[harmonic transition-state theory on RPBE//rev-vdW-DF2] dissociation of Zn(acac)* into Zn* and acac* on Ru(0001), acac: acetylacetonate (remark: the saddle has no imaginary mode on a rigid slab): 200 °C forward rate constant, log10(k/s⁻¹) = 12.0, 300 °C forward rate constant, log10(k/s⁻¹) = 12.1, 400 °C forward rate constant, log10(k/s⁻¹) = 12.2, log10 of the site-normalized backward rate constant in s⁻¹ at unit coverages, 300 °C = 8.7
[harmonic transition-state theory on rev-vdW-DF2] formation of acac* and O* from CH₃C(O)₂CHC(CH₃)O* on the (111) surface of Rh, acac: acetylacetonate (remark: this method missed its lab check on barriers): 200 °C forward rate constant, log10(k/s⁻¹) = 11.3, 300 °C forward rate constant, log10(k/s⁻¹) = 11.5, 400 °C forward rate constant, log10(k/s⁻¹) = 11.6, log10 of the site-normalized backward rate constant in s⁻¹ at unit coverages, 300 °C = 3.6
[harmonic transition-state theory on rev-vdW-DF2] reaction SiCl2* → SiCl* + Cl* on Si-terminated ZrSi2(021) (axes c < a < b) (remark: this method missed its lab check on barriers; the saddle is mainly another motion than the bond's breaking): 200 °C forward rate constant, log10(k/s⁻¹) = 10.0, 300 °C forward rate constant, log10(k/s⁻¹) = 10.4, 400 °C forward rate constant, log10(k/s⁻¹) = 10.7, log10 of the site-normalized backward rate constant in s⁻¹ at unit coverages, 300 °C = 2.9, log10 of the reactive uptake coefficient per gas-surface collision at T = 300 °C = 0.0
[harmonic transition-state theory on optB88-vdW//rev-vdW-DF2] reaction Ru(Me-amd)(CO)2* → Ru(CO)2* + Me-amd* on Ru/Si-terminated CsCl-type RuSi(110), Me-amd: N,N'-dimethylacetamidinate (remark: the same calculation in rev-vdW-DF2 missed its lab check on barriers; the saddle has no imaginary mode on a rigid slab; the surface itself rearranges): 200 °C forward rate constant, log10(k/s⁻¹) = 8.9, 300 °C forward rate constant, log10(k/s⁻¹) = 9.8, 400 °C forward rate constant, log10(k/s⁻¹) = 10.3, log10 of the site-normalized backward rate constant in s⁻¹ at unit coverages, 300 °C = 10.2
[harmonic transition-state theory on RPBE//rev-vdW-DF2] reaction step from MoOF₄* and SiH₃* to MoOF₃* and SiH₃F* on the Mo(110) facet: log₁₀(k_1/s⁻¹), forward step, per site with θ = 1 for each adsorbed reactant, T = 200 °C = 7.3, log₁₀(k_1/s⁻¹), forward step, per site with θ = 1 for each adsorbed reactant, T = 300 °C = 8.2, log₁₀(k_1/s⁻¹), forward step, per site with θ = 1 for each adsorbed reactant, T = 400 °C = 8.9, log10 of the site-normalized backward rate constant in s⁻¹ at unit coverages, 300 °C = -1.4
[harmonic transition-state theory on r2SCAN+rVV10//rev-vdW-DF2] SiH₂F₂* → SiH₂F* + F* on the Si-terminated C54-TiSi₂(111) surface (remark: the same calculation in rev-vdW-DF2 missed its lab check on barriers): 200 °C forward rate constant, log10(k/s⁻¹) = 3.4, 300 °C forward rate constant, log10(k/s⁻¹) = 4.9, 400 °C forward rate constant, log10(k/s⁻¹) = 6.0, log10 of the site-normalized backward rate constant in s⁻¹ at unit coverages, 300 °C = 7.5, log10 of the reactive uptake coefficient per gas-surface collision at T = 300 °C = -7.2
[harmonic transition-state theory on r2SCAN+rVV10//rev-vdW-DF2] loss of one H atom from adsorbed SiH₂ to the surface, forming SiH* and H*, on Si-terminated Mo₃Si(110) (remark: the same calculation in rev-vdW-DF2 missed its lab check on barriers): 200 °C forward rate constant, log10(k/s⁻¹) = 11.1, 300 °C forward rate constant, log10(k/s⁻¹) = 11.5, 400 °C forward rate constant, log10(k/s⁻¹) = 11.8
[harmonic transition-state theory on RPBE//rev-vdW-DF2] decomposition of surface-bound CH₃CH₂CH₂CH₂ to surface-bound CH₃CH₂CH₂CH and hydrogen adatom on W(110): 200 °C forward rate constant, log10(k/s⁻¹) = 9.3, 300 °C forward rate constant, log10(k/s⁻¹) = 10.0, 400 °C forward rate constant, log10(k/s⁻¹) = 10.5, log10 of the site-normalized backward rate constant in s⁻¹ at unit coverages, 300 °C = 5.2